First-principles data

| Formula | Case | Theory | Remark | Result |
|---|---|---|---|---|
| Ru(0001) (clean surface) | reaction Hf(NEtMe)4 → C12H31HfN4* + H* (by C-H scission; Hf(NEtMe)4 = tetrakis(ethylmethylamido)hafnium) at a full inhibitor layer of ethanol (bound by EtOH → C2H5O* + ½ H2; 5.7 per nm²), 1.57 nm² cell, gas at 10 Pa | transition-state theory on r2SCAN+rVV10 | not checked against measurements; an unconfirmed saddle; the inhibitors move aside, over an unknown barrier; with estimated vibrations | Arrhenius activation energy of the reaction from the adsorbed state (250 °C) 1.56 eV; log10 of the prefactor of the reaction from the adsorbed state in s⁻¹ (250 °C) 9.7; log10 of the rate constant of the reaction from the adsorbed state in s⁻¹ (250 °C) -5.2; log10 of the reaction probability per collision (250 °C) -19.9 |
| amorphous HfO2 with 6.7 OH per nm² | reaction MoCl5 → MoCl4* + Cl*, 1.19 nm² cell, gas at 10 Pa | transition-state theory on r2SCAN+rVV10 | this method missed its lab check on sticking probabilities; includes a rearrangement of the surface; one patch of a glass that a learned potential made; other bonds change too | Arrhenius activation energy of the reaction from the adsorbed state (250 °C) 0.35 eV; log10 of the prefactor of the reaction from the adsorbed state in s⁻¹ (250 °C) 12.0; log10 of the rate constant of the reaction from the adsorbed state in s⁻¹ (250 °C) 8.6 |
| W(110) (clean surface) | reaction Hf(NMe2)4 → C8H23HfN4* + H* (by C-H scission; Hf(NMe2)4 = tetrakis(dimethylamido)hafnium) at a full inhibitor layer of isopropanol (bound by iPrOH → C3H7O* + ½ H2; 4.0 per nm²), less one molecule per cell,, 1.48 nm² cell, gas at 10 Pa | transition-state theory on rev-vdW-DF2//r2SCAN+rVV10 | not checked against measurements; from a constrained structure, not a true saddle; with estimated vibrations | Arrhenius activation energy of the reaction from the adsorbed state (250 °C) 0.84 eV; log10 of the rate constant of the reaction from the adsorbed state in s⁻¹ (250 °C) 0.5; log10 of the reverse rate constant in s⁻¹ (250 °C) 3.9; log10 of the reaction probability per collision (250 °C) -14.0 |
| hydroxylated ZrO<sub>2</sub>(-111) in the monoclinic phase, with 4.5 bridging OH/nm² | reaction [C4H8O]H* + HfCl4 → [C4H8O]HfCl3* + HCl at a full inhibitor layer of butanal (bound by butanal + H* → C4H9O*; 3.0 per nm²), 1.33 nm² cell, gas at 10 Pa | transition-state theory on r2SCAN+rVV10 | not checked against measurements; an unconfirmed saddle; with estimated vibrations | Arrhenius activation energy of the reaction from the adsorbed state (250 °C) 0.29 eV; log10 of the prefactor of the reaction from the adsorbed state in s⁻¹ (250 °C) 13.1; log10 of the rate constant of the reaction from the adsorbed state in s⁻¹ (250 °C) 10.3; log10 of the reaction probability per collision (250 °C) 0.0 |
| OH-terminated amorphous SiO<sub>2</sub> (4.1 OH nm⁻²) | reaction [C2H2O2]H* + RuO4 → [C2H2O2]ORuO2(OH)* at a full inhibitor layer of acetic acid (bound by AcOH + OH* → C2H3O2* + H2O; 3.4 per nm²), less one molecule per cell,, 1.45 nm² cell, gas at 10 Pa | transition-state theory on rev-vdW-DF2//r2SCAN+rVV10 | not checked against measurements; one patch of a glass that a learned potential made; the slab has a lower form; with estimated vibrations | Arrhenius activation energy of the reaction from the adsorbed state (250 °C) 1.14 eV; log10 of the rate constant of the reaction from the adsorbed state in s⁻¹ (250 °C) 0.0; log10 of the reverse rate constant in s⁻¹ (250 °C) -3.9; log10 of the reaction probability per collision (250 °C) -12.9 |
| Mo(110) (clean surface) | reaction SiH3(NiPr2) → SiH2(NiPr2)* + H* (SiH3(NiPr2) = (diisopropylamino)silane) at a full inhibitor layer of aniline (bound by aniline → C6H6N* + ½ H2; 2.6 per nm²), 1.54 nm² cell, gas at 10 Pa | transition-state theory on r2SCAN+rVV10 | not checked against measurements; with estimated vibrations | Arrhenius activation energy of the reaction from the adsorbed state (250 °C) 1.41 eV; log10 of the prefactor of the reaction from the adsorbed state in s⁻¹ (250 °C) 12.0; log10 of the rate constant of the reaction from the adsorbed state in s⁻¹ (250 °C) -1.6; log10 of the reaction probability per collision (250 °C) -14.6 |
| clean TiN (100) facet | reaction Mo(NMe2)4 → C8H23MoN4* + H* (by C-H scission, on the surface's metal atoms; Mo(NMe2)4 = tetrakis(dimethylamido)molybdenum), 1.16 nm² cell, gas at 10 Pa | transition-state theory on optB88-vdW//r2SCAN+rVV10 | r2SCAN+rVV10 missed its lab check on sticking probabilities; crowded by its periodic images; the path was followed in a higher electronic state | Arrhenius activation energy of the reaction from the adsorbed state (250 °C) 0.06 eV; log10 of the rate constant of the reaction from the adsorbed state in s⁻¹ (250 °C) 11.1; log10 of the reaction probability per collision (250 °C) 0.0 |
| amorphous Si<sub>3</sub>N<sub>4</sub>, surface groups: 4.3 NH<sub>2</sub>/nm² + 4.3 NH/nm² | reaction N-H* + MoCl5 → N-MoCl4* + HCl at a full inhibitor layer of benzoic acid (bound by PhCOOH + NH2* → C7H5O2* + NH3; 4.3 per nm²), 1.16 nm² cell, gas at 10 Pa | transition-state theory on HSE06-D3(BJ)//r2SCAN+rVV10 | not checked against measurements; a higher saddle may lie on the way; an unconfirmed saddle; its edge-sharing tetrahedra may be unusually reactive; its electronic state is in doubt; one patch of a glass that a learned potential made; the slab has a lower form; with estimated vibrations | Arrhenius activation energy of the reaction from the adsorbed state (400 °C) 2.10 eV; log10 of the rate constant of the reaction from the adsorbed state in s⁻¹ (400 °C) -5.0 |
| OH-terminated amorphous TiO<sub>2</sub> (4.1 OH nm⁻²) | reaction O-H* + Hf(NMe2)4 → O-Hf(NMe2)3* + HNMe2 (Hf(NMe2)4 = tetrakis(dimethylamido)hafnium) at a full inhibitor layer of butanethiol (bound by BuSH + OH* → C4H9S* + H2O; 2.7 per nm²), less one molecule per cell,, 1.46 nm² cell, gas at 10 Pa | transition-state theory on r2SCAN+rVV10 | not checked against measurements; from a constrained structure, not a true saddle; one patch of a glass that a learned potential made; the true top may be higher; with estimated vibrations | Arrhenius activation energy of the reaction from the adsorbed state (250 °C) 0.43 eV; log10 of the prefactor of the reaction from the adsorbed state in s⁻¹ (250 °C) 13.1; log10 of the rate constant of the reaction from the adsorbed state in s⁻¹ (250 °C) 9.0; log10 of the reverse rate constant in s⁻¹ (250 °C) 4.1; log10 of the reaction probability per collision (250 °C) 0.0 |
| OH-terminated amorphous Al<sub>2</sub>O<sub>3</sub> (7.2 OH nm⁻²) | reaction O-H* + MoOCl4 → O-MoOCl3* + HCl at a full inhibitor layer of (dimethylamino)trimethylsilane (bound by SiMe3(NMe2) + H* → SiC3H9* + C2H7N; 2.7 per nm²), 1.11 nm² cell, gas at 10 Pa | transition-state theory on HSE06-D3(BJ)//r2SCAN+rVV10 | not checked against measurements; one patch of a glass that a learned potential made; the slab has a lower form; with estimated vibrations | Arrhenius activation energy of the reaction from the adsorbed state (400 °C) 1.32 eV; log10 of the rate constant of the reaction from the adsorbed state in s⁻¹ (400 °C) 2.5; log10 of the reverse rate constant in s⁻¹ (400 °C) 10.7; log10 of the reaction probability per collision (400 °C) -8.7 |
| bare Cu(111) | reaction RuO4 → RuO3* + O* at a full inhibitor layer of pivalic acid (bound by tBuCOOH → C5H9O2* + ½ H2; 3.4 per nm²), less one molecule per cell,, 1.48 nm² cell, gas at 10 Pa | transition-state theory on rev-vdW-DF2//r2SCAN+rVV10 | not checked against measurements; the inhibitors move aside, over an unknown barrier; with estimated vibrations | Arrhenius activation energy of the reaction from the adsorbed state (250 °C) 0.92 eV; log10 of the rate constant of the reaction from the adsorbed state in s⁻¹ (250 °C) 4.3; log10 of the reverse rate constant in s⁻¹ (250 °C) 10.9; log10 of the forward rate per site in s⁻¹, ignoring the reverse reaction (250 °C) 4.0 |
| amorphous WO<sub>3</sub> with 4.1 OH/nm² (model of the native oxide on W) | reaction EtOH → OEt* + H* (by O-H scission; EtOH = ethanol), 1.46 nm² cell, gas at 10 Pa | transition-state theory on HSE06-D3(BJ)//r2SCAN+rVV10 | r2SCAN+rVV10 missed its lab check on sticking probabilities; one patch of a glass that a learned potential made; with estimated vibrations | Arrhenius activation energy of the reaction from the adsorbed state (250 °C) 1.05 eV; log10 of the rate constant of the reaction from the adsorbed state in s⁻¹ (250 °C) 3.4; log10 of the reverse rate constant in s⁻¹ (250 °C) 5.0; log10 of the forward rate per site in s⁻¹, ignoring the reverse reaction (250 °C) -2.7 |
| Pt(111) (clean surface) | reaction Ru(tmm)(CO)3 → C7H5O3Ru* + H* (by C-H scission; Ru(tmm)(CO)3 = tricarbonyl(trimethylenemethane)ruthenium), 1.07 nm² cell, gas at 10 Pa | transition-state theory on rev-vdW-DF2//r2SCAN+rVV10 | this method missed its lab check on sticking probabilities; its electronic state is in doubt; the adsorbed molecule has a nearly broken bond; with estimated vibrations | Arrhenius activation energy of the reaction from the adsorbed state (250 °C) 0.91 eV; log10 of the rate constant of the reaction from the adsorbed state in s⁻¹ (250 °C) 4.7 |
| Si(110), with one H on each top Si atom | reaction Si-H* + Si2H6 → Si-SiH3* + SiH4, 1.25 nm² cell, gas at 10 Pa | transition-state theory on rev-vdW-DF2//r2SCAN+rVV10 | this method missed its lab check on sticking probabilities | Arrhenius activation energy of the reaction from the adsorbed state (250 °C) 2.26 eV; log10 of the rate constant of the reaction from the adsorbed state in s⁻¹ (250 °C) -10.5; log10 of the reverse rate constant in s⁻¹ (250 °C) -12.8; log10 of the reaction probability per collision (250 °C) -23.9 |
| wz-CoO(0001) with 5.7 bridging OH nm⁻², as a model of the native oxide on cobalt | reaction [C4H9S]* + Hf(NMe2)4 → NMe2* + [C4H9S]Hf(NMe2)3 (Hf(NMe2)4 = tetrakis(dimethylamido)hafnium) at a full inhibitor layer of butanethiol (bound by BuSH + OH* → C4H9S* + H2O; 5.7 per nm²), 1.40 nm² cell, gas at 10 Pa | transition-state theory on optB88-vdW//r2SCAN+rVV10 | not checked against measurements; from a constrained structure, not a true saddle; this method nearly closes the oxide's gap; with estimated vibrations | Arrhenius activation energy of the reaction from the adsorbed state (250 °C) 8.49 eV; log10 of the rate constant of the reaction from the adsorbed state in s⁻¹ (250 °C) -71.9; log10 of the reaction probability per collision (250 °C) -84.6 |
| native oxide of molybdenum, modeled as amorphous MoO<sub>3</sub> with 4.1 OH per nm² | reaction O-H* + MoO2Cl2 → O-MoO2Cl* + HCl at a full inhibitor layer of aniline (bound by aniline + OH* → C6H6N* + H2O; 2.7 per nm²), 1.46 nm² cell, gas at 10 Pa | transition-state theory on rev-vdW-DF2//r2SCAN+rVV10 | not checked against measurements; from a constrained structure, not a true saddle; one patch of a glass that a learned potential made; with estimated vibrations | Arrhenius activation energy of the reaction from the adsorbed state (400 °C) 0.82 eV; log10 of the rate constant of the reaction from the adsorbed state in s⁻¹ (400 °C) 7.1; log10 of the reverse rate constant in s⁻¹ (400 °C) 8.3; log10 of the reaction probability per collision (400 °C) -6.7 |
| OH-terminated amorphous Ta<sub>2</sub>O<sub>5</sub> (4.7 OH nm⁻²) | reaction pyridine → C5H5N(H)* (in which the surface's O-H bond parts, with what it took from the surface in brackets), 1.27 nm² cell, gas at 10 Pa | transition-state theory on r2SCAN+rVV10 | this method missed its lab check on sticking probabilities; from a constrained structure, not a true saddle; one patch of a glass that a learned potential made; the slab has a lower form; with estimated vibrations | Arrhenius activation energy of the reaction from the adsorbed state (250 °C) 0.29 eV; log10 of the prefactor of the reaction from the adsorbed state in s⁻¹ (250 °C) 12.4; log10 of the rate constant of the reaction from the adsorbed state in s⁻¹ (250 °C) 9.6; log10 of the forward rate per site in s⁻¹, ignoring the reverse reaction (250 °C) 4.4 |
| AlN(0001) fully covered by NH<sub>2</sub> and NH<sub>3</sub> in a 3:1 ratio, one per top Al site | reaction Mo(CO)6 → Mo(CO)5* + CO, 1.00 nm² cell, gas at 10 Pa | transition-state theory on rev-vdW-DF2//r2SCAN+rVV10 | this method missed its lab check on sticking probabilities; the polar slab has an unscreened field | Arrhenius activation energy of the reaction from the adsorbed state (250 °C) 1.42 eV; log10 of the rate constant of the reaction from the adsorbed state in s⁻¹ (250 °C) -0.5; log10 of the reverse rate constant in s⁻¹ (250 °C) 4.3; log10 of the reaction probability per collision (250 °C) -14.8 |
| clean NiSi(010) facet (space group No. 62 in the Pnma setting, shortest lattice vector b) | reaction Ru(tmm)(CO)3 → Ru(tmm)(CO)2* + CO* (Ru(tmm)(CO)3 = tricarbonyl(trimethylenemethane)ruthenium) at a full inhibitor layer of aniline (bound by aniline → C6H6N* + H*; 2.7 per nm²), less one molecule per cell,, 1.13 nm² cell, gas at 10 Pa | transition-state theory on optB88-vdW//r2SCAN+rVV10 | not checked against measurements; from a constrained structure, not a true saddle; other bonds change too; the slab has a lower form; the top may be a constrained point on the way into the layer; with estimated vibrations | Arrhenius activation energy of the reaction from the adsorbed state (250 °C) 0.88 eV; log10 of the rate constant of the reaction from the adsorbed state in s⁻¹ (250 °C) 2.8; log10 of the reverse rate constant in s⁻¹ (250 °C) 1.8; log10 of the forward rate per site in s⁻¹, ignoring the reverse reaction (250 °C) -2.1 |